TASK predicts that an N vacancy with added F near the interface of Al2O3 on GaN(0001) (1.5 Å into the GaN from interface 1, the Ga face, (0001), of GaN against Al2O3) (remark: one site in one model; a metastable level in HSE06; the same calculation in HSE06 missed its lab check) has a +2/+1 CTL relative to the GaN VBM of 2.41 eV and a +1/0 CTL relative to the GaN VBM of 1.38 eV. HSE06 hybrid DFT gives an N vacancy near the interface of Si3N4 on the polar faces of GaN (1.4 Å into the amorphous Si3N4 from interface 2, the N face, (000-1), of GaN against Si3N4, at a site bonded to 3 Si) (remark: one site in one model; one charge is only metastable; this method missed its lab check) a +1/0 CTL relative to the GaN VBM of 3.31 eV, a (+1/0) charge transition level below the CBM of GaN of -0.10 eV, a trap energy E_T − E_V for the +1/0 transition, with respect to the a-Si3N4 valence band of 2.98 eV and an E_C − E_t (+1/0, a-Si3N4) of 1.46 eV. r2SCAN meta-GGA predicts that an N vacancy with added F near the interface of SiO2 on the polar faces of GaN (1.3 Å into the GaN from interface 1, the Ga face, (0001), of GaN against SiO2) (remark: one site in one model; a metastable level in HSE06; its depth differs with its charge; the same calculation in HSE06 missed its lab check) has a +2/+1 CTL relative to the GaN VBM of 1.54 eV and a +1/0 CTL relative to the GaN VBM of 1.54 eV.